Relaxed structures from a DFT study of interstitial He at the ⟨100⟩ edge dislocation in W (Im-3m)

They can include metastable forms and reference structures, such as a clean host or a free molecule. Learned potentials proposed many of the starting structures, and made any amorphous part.

The defect in the perfect supercell (HeW252), relaxed in PBEsol with the first 40 atoms held:
253
Lattice="22.0824 0 0 11.0412 20.0759 0 0 0 8.9226" pbc="T T T"
W 9.464 0 0
W 9.464 4.461 0
W 7.887 6.692 0
W 11.041 6.692 0
W 6.309 8.923 0
W 9.464 8.923 0
W 12.619 8.923 0
W 17.35 11.153 0
W 23.66 11.153 0
W 18.928 13.384 0
W 22.082 13.384 0
W 20.505 15.615 0
W 9.464 2.231 2.231
W 9.464 6.692 2.231
W 7.887 8.923 2.231
W 11.041 8.923 2.231
W 15.773 11.153 2.231
W 25.237 11.153 2.231
W 20.505 13.384 2.231
W 20.505 17.845 2.231
W 9.464 0 4.461
W 9.464 4.461 4.461
W 7.887 6.692 4.461
W 11.041 6.692 4.461
W 6.309 8.923 4.461
W 9.464 8.923 4.461
W 12.619 8.923 4.461
W 17.35 11.153 4.461
W 23.66 11.153 4.461
W 18.928 13.384 4.461
W 22.082 13.384 4.461
W 20.505 15.615 4.461
W 9.464 2.231 6.692
W 9.464 6.692 6.692
W 7.887 8.923 6.692
W 11.041 8.923 6.692
W 15.773 11.153 6.692
W 25.237 11.153 6.692
W 20.505 13.384 6.692
W 20.505 17.845 6.692
W 6.314 0 -0.001
W 12.614 0 0
W 15.753 -0.002 0.001
W 1.586 2.243 0
W 4.736 2.233 -0.001
W 7.888 2.232 0
W 11.041 2.232 0
W 14.193 2.232 0
W 17.345 2.244 0
W 20.51 2.371 0.045
W 6.312 4.463 0
W 12.617 4.463 0
W 15.77 4.467 -0.001
W 18.918 4.487 0
W 22.093 4.487 0.001
W 4.735 6.693 0
W 14.193 6.694 0
W 17.345 6.7 0
W 20.505 6.704 0
W 23.665 6.701 0
W 15.772 8.926 0
W 18.927 8.928 0
W 22.084 8.928 0
W 25.239 8.925 0
W 7.887 11.152 -0.001
W 11.042 11.152 -0.001
W 14.196 11.153 0
W 20.505 11.155 0
W 26.814 11.152 0
W 15.775 13.382 -0.001
W 25.235 13.381 0
W 11.045 15.608 -0.001
W 14.201 15.606 -0.001
W 17.353 15.613 0
W 23.657 15.613 0
W 26.808 15.605 0
W 29.968 15.607 0
W 12.637 17.826 0
W 15.78 17.841 0
W 18.93 17.844 0
W 22.08 17.844 0
W 25.23 17.84 0.001
W 28.37 17.823 0.003
W 11.169 20.033 0.038
W 29.831 20.026 0.043
W 4.739 -0.001 2.232
W 7.888 0 2.231
W 11.04 0 2.232
W 14.188 -0.001 2.233
W 20.505 0 2.227
W 3.164 2.234 2.23
W 6.312 2.231 2.231
W 12.616 2.232 2.231
W 15.764 2.234 2.231
W 18.917 2.232 2.234
W 22.094 2.233 2.234
W 4.735 4.464 2.231
W 7.888 4.462 2.231
W 11.04 4.462 2.231
W 14.193 4.464 2.231
W 17.346 4.467 2.233
W 20.505 4.477 2.241
W 23.664 4.468 2.235
W 6.311 6.693 2.231
W 12.617 6.693 2.231
W 15.77 6.695 2.231
W 18.926 6.699 2.232
W 22.085 6.699 2.232
W 25.24 6.696 2.231
W 14.195 8.923 2.231
W 17.35 8.925 2.232
W 20.505 8.926 2.231
W 23.661 8.926 2.232
W 26.815 8.923 2.231
W 6.309 11.152 2.231
W 9.464 11.153 2.23
W 12.618 11.152 2.23
W 18.928 11.155 2.231
W 22.082 11.155 2.231
W 7.886 13.381 2.23
W 11.042 13.381 2.23
W 14.197 13.381 2.231
W 17.351 13.383 2.231
W 23.658 13.383 2.231
W 26.813 13.381 2.231
W 9.464 15.611 2.227
W 12.622 15.609 2.23
W 15.778 15.61 2.231
W 18.929 15.614 2.231
W 22.081 15.614 2.231
W 25.232 15.61 2.232
W 28.387 15.608 2.231
W 11.046 17.835 2.233
W 14.206 17.838 2.232
W 17.354 17.843 2.231
W 23.656 17.843 2.231
W 26.803 17.838 2.234
W 29.963 17.834 2.234
W 12.642 20.073 2.238
W 28.366 20.071 2.242
W 31.546 17.833 4.446
W 11.054 20.072 4.44
W 29.958 20.072 4.441
W 3.162 0 4.462
W 6.313 0 4.461
W 12.615 0 4.461
W 15.765 0 4.464
W 1.584 2.232 4.458
W 4.736 2.232 4.462
W 7.888 2.231 4.462
W 11.04 2.231 4.462
W 14.192 2.232 4.463
W 17.344 2.233 4.46
W 20.506 2.242 4.452
W 3.159 4.463 4.462
W 6.311 4.462 4.462
W 12.617 4.462 4.462
W 15.771 4.464 4.462
W 18.927 4.463 4.462
W 22.084 4.463 4.462
W 4.734 6.693 4.461
W 14.194 6.693 4.462
W 17.349 6.695 4.462
W 20.506 6.697 4.462
W 23.662 6.695 4.462
W 15.773 8.924 4.461
W 18.927 8.926 4.461
W 22.083 8.926 4.461
W 25.238 8.924 4.461
W 7.887 11.152 4.461
W 11.042 11.152 4.461
W 14.195 11.152 4.462
W 20.505 11.155 4.462
W 26.815 11.152 4.462
W 9.464 13.382 4.46
W 12.62 13.381 4.461
W 15.774 13.382 4.461
W 25.236 13.382 4.461
W 28.39 13.38 4.461
W 11.043 15.61 4.46
W 14.199 15.611 4.461
W 17.353 15.613 4.461
W 23.657 15.613 4.462
W 26.811 15.611 4.462
W 29.967 15.611 4.461
W 12.625 17.838 4.459
W 15.779 17.843 4.462
W 18.929 17.845 4.462
W 22.081 17.845 4.462
W 25.231 17.843 4.463
W 28.385 17.838 4.46
W 31.549 20.03 6.55
W 1.586 -0.002 6.681
W 4.736 0 6.691
W 7.888 0 6.692
W 11.04 0 6.693
W 14.192 -0.001 6.693
W 3.16 2.232 6.692
W 6.312 2.231 6.693
W 12.616 2.231 6.693
W 15.767 2.232 6.693
W 18.92 2.238 6.684
W 22.089 2.234 6.69
W 4.734 4.464 6.692
W 7.888 4.462 6.692
W 11.04 4.462 6.692
W 14.193 4.463 6.692
W 17.347 4.468 6.691
W 20.506 4.473 6.684
W 23.664 4.467 6.689
W 6.311 6.693 6.692
W 12.618 6.693 6.692
W 15.771 6.695 6.692
W 18.926 6.698 6.691
W 22.085 6.698 6.691
W 25.24 6.695 6.692
W 14.195 8.923 6.692
W 17.35 8.925 6.691
W 20.505 8.925 6.692
W 23.661 8.925 6.692
W 26.815 8.924 6.692
W 6.309 11.152 6.691
W 9.464 11.153 6.691
W 12.619 11.152 6.691
W 18.928 11.155 6.692
W 22.082 11.155 6.691
W 7.886 13.381 6.691
W 11.041 13.382 6.691
W 14.197 13.381 6.691
W 17.351 13.383 6.692
W 23.658 13.383 6.692
W 26.813 13.381 6.691
W 9.464 15.611 6.688
W 12.622 15.61 6.691
W 15.776 15.611 6.691
W 18.929 15.614 6.692
W 22.081 15.613 6.692
W 25.233 15.611 6.692
W 28.388 15.608 6.693
W 11.052 17.835 6.69
W 14.204 17.841 6.69
W 17.354 17.844 6.692
W 23.656 17.844 6.692
W 26.806 17.841 6.691
W 29.959 17.836 6.691
W 28.383 20.073 6.682
He 20.451 0.551 8.357
W 3.174 -0.001 8.921
W 3.158 4.467 8.922
W 9.464 13.381 8.922
W 12.619 13.38 8.922
W 28.39 13.38 8.922
W 31.545 17.834 8.92

The defect in the perfect supercell (HeW252), relaxed in PBEsol with the first 40 atoms held:
253
Lattice="22.0824 0 0 11.0412 20.0759 0 0 0 8.9226" pbc="T T T"
W 7.887 2.231 0
W 6.309 4.461 0
W 9.464 4.461 0
W 4.732 6.692 0
W 7.887 6.692 0
W 11.041 6.692 0
W 17.35 11.153 0
W 20.505 11.153 0
W 18.928 13.384 0
W 18.928 17.845 0
W 7.887 0 2.231
W 7.887 4.461 2.231
W 6.309 6.692 2.231
W 9.464 6.692 2.231
W 14.196 8.923 2.231
W 23.66 8.923 2.231
W 18.928 11.153 2.231
W 22.082 11.153 2.231
W 20.505 13.384 2.231
W 18.928 15.615 2.231
W 7.887 2.231 4.461
W 6.309 4.461 4.461
W 9.464 4.461 4.461
W 4.732 6.692 4.461
W 7.887 6.692 4.461
W 11.041 6.692 4.461
W 17.35 11.153 4.461
W 20.505 11.153 4.461
W 18.928 13.384 4.461
W 18.928 17.845 4.461
W 7.887 0 6.692
W 7.887 4.461 6.692
W 6.309 6.692 6.692
W 9.464 6.692 6.692
W 14.196 8.923 6.692
W 23.66 8.923 6.692
W 18.928 11.153 6.692
W 22.082 11.153 6.692
W 20.505 13.384 6.692
W 18.928 15.615 6.692
W 6.311 0.001 -0.001
W 9.464 0.001 0
W 18.933 0.139 0.045
W 4.734 2.232 0
W 11.04 2.233 0
W 17.34 2.257 -0.001
W 20.516 2.257 0
W 3.157 4.463 0
W 12.616 4.463 0
W 15.768 4.47 -0.001
W 18.928 4.474 0
W 22.088 4.471 -0.001
W 14.194 6.696 0
W 17.349 6.698 0
W 20.506 6.698 0
W 23.661 6.695 0
W 12.618 8.922 0
W 15.773 8.923 0
W 18.928 8.925 0
W 22.083 8.924 0.001
W 25.237 8.922 -0.001
W 23.658 11.151 0
W 22.08 13.382 0
W 17.352 15.614 0
W 20.503 15.614 0
W 23.653 15.61 -0.001
W 26.794 15.593 0
W 28.256 17.798 0.039
W 31.675 17.804 0.035
W 1.586 0.004 2.229
W 4.735 0.001 2.23
W 11.039 0.001 2.23
W 14.187 0.004 2.229
W 17.34 0.003 2.232
W 20.517 0.003 2.233
W 3.158 2.234 2.23
W 6.31 2.231 2.23
W 9.463 2.231 2.231
W 12.616 2.234 2.231
W 15.769 2.237 2.233
W 18.928 2.247 2.24
W 22.087 2.237 2.234
W 4.733 4.462 2.231
W 11.04 4.463 2.231
W 14.193 4.465 2.231
W 17.349 4.469 2.232
W 20.508 4.469 2.231
W 23.663 4.465 2.231
W 12.617 6.693 2.231
W 15.772 6.695 2.232
W 18.928 6.696 2.231
W 22.084 6.696 2.232
W 25.238 6.693 2.231
W 7.887 8.922 2.23
W 11.041 8.922 2.229
W 17.351 8.925 2.231
W 20.505 8.924 2.231
W 26.814 8.921 2.23
W 6.309 11.151 2.229
W 9.465 11.151 2.229
W 12.62 11.151 2.231
W 15.774 11.153 2.23
W 25.236 11.151 2.23
W 7.887 13.38 2.225
W 11.045 13.378 2.229
W 14.201 13.38 2.23
W 17.352 13.383 2.231
W 23.656 13.38 2.231
W 26.811 13.377 2.229
W 9.468 15.605 2.231
W 12.628 15.608 2.231
W 15.777 15.613 2.23
W 22.079 15.614 2.23
W 25.226 15.608 2.232
W 28.387 15.604 2.231
W 11.064 17.842 2.236
W 14.203 17.845 2.231
W 17.352 17.845 2.23
W 20.504 17.845 2.231
W 23.652 17.845 2.232
W 26.79 17.842 2.24
W 29.969 17.846 2.225
W 29.969 15.603 4.443
W 28.381 17.842 4.439
W 31.559 17.842 4.438
W 0.006 0.002 4.457
W 3.159 0.001 4.461
W 6.311 0 4.461
W 9.463 0 4.461
W 12.615 0.002 4.462
W 15.767 0.003 4.459
W 18.929 0.011 4.451
W 1.581 2.233 4.461
W 4.734 2.231 4.461
W 11.04 2.232 4.461
W 14.193 2.234 4.461
W 17.35 2.233 4.461
W 20.507 2.233 4.461
W 3.156 4.463 4.461
W 12.617 4.463 4.461
W 15.772 4.465 4.462
W 18.928 4.467 4.462
W 22.084 4.465 4.462
W 14.195 6.694 4.461
W 17.35 6.696 4.461
W 20.506 6.696 4.461
W 23.66 6.693 4.461
W 6.309 8.921 4.46
W 9.464 8.921 4.46
W 12.618 8.922 4.461
W 15.773 8.923 4.461
W 18.928 8.924 4.462
W 22.083 8.924 4.462
W 25.238 8.922 4.461
W 26.813 11.15 4.46
W 7.887 11.152 4.458
W 11.042 11.151 4.46
W 14.197 11.152 4.46
W 23.659 11.152 4.461
W 9.466 13.38 4.458
W 12.622 13.381 4.46
W 15.776 13.382 4.461
W 22.081 13.383 4.461
W 25.234 13.381 4.46
W 28.39 13.38 4.459
W 11.048 15.608 4.457
W 14.201 15.612 4.461
W 17.352 15.614 4.461
W 20.504 15.614 4.461
W 23.655 15.612 4.461
W 26.808 15.607 4.458
W 12.626 17.845 4.46
W 15.777 17.845 4.461
W 22.079 17.845 4.46
W 25.229 17.846 4.462
W 29.971 17.798 6.548
W 1.583 0.002 6.691
W 4.734 0.001 6.692
W 11.039 0.001 6.692
W 14.19 0.002 6.692
W 17.343 0.007 6.683
W 20.512 0.004 6.688
W 3.157 2.233 6.691
W 6.311 2.231 6.691
W 9.463 2.231 6.692
W 12.616 2.233 6.691
W 15.77 2.237 6.69
W 18.929 2.243 6.684
W 22.086 2.237 6.688
W 4.733 4.462 6.692
W 11.041 4.462 6.691
W 14.194 4.465 6.691
W 17.349 4.468 6.691
W 20.507 4.468 6.691
W 23.662 4.465 6.692
W 12.617 6.693 6.692
W 15.772 6.695 6.691
W 18.928 6.695 6.692
W 22.084 6.695 6.692
W 25.238 6.693 6.692
W 7.887 8.922 6.691
W 11.041 8.922 6.691
W 17.351 8.925 6.692
W 20.505 8.925 6.692
W 26.815 8.921 6.691
W 6.309 11.151 6.69
W 9.464 11.151 6.689
W 12.619 11.151 6.69
W 15.774 11.153 6.692
W 25.236 11.15 6.69
W 7.887 13.38 6.686
W 11.045 13.379 6.69
W 14.199 13.381 6.69
W 17.352 13.383 6.692
W 23.657 13.381 6.691
W 26.811 13.378 6.691
W 9.475 15.605 6.688
W 12.627 15.611 6.688
W 15.776 15.614 6.691
W 22.079 15.614 6.691
W 25.229 15.611 6.689
W 28.382 15.605 6.688
W 11.05 17.844 6.678
W 14.2 17.845 6.69
W 17.352 17.845 6.692
W 20.505 17.846 6.692
W 23.656 17.845 6.691
W 26.806 17.842 6.679
He 29.927 18.395 8.352
W 0.009 0.013 8.921
W 3.159 0.003 8.921
W 12.616 0.002 8.922
W 15.768 0.014 8.922
W 1.581 2.236 8.921
W 14.193 2.236 8.921
W 6.31 8.921 8.921
W 9.464 8.921 8.921
W 26.813 11.15 8.921
W 7.886 11.151 8.92
W 11.042 11.15 8.921
W 14.197 11.151 8.922
W 9.467 13.378 8.92
W 12.624 13.376 8.921
W 15.776 13.383 8.922
W 25.231 13.376 8.921
W 28.391 13.376 8.921
W 11.06 15.596 8.921
W 14.202 15.611 8.921
W 29.968 15.603 8.918
W 12.638 17.845 8.919
W 15.778 17.845 8.921
W 22.078 17.846 8.922
W 25.218 17.844 8.922
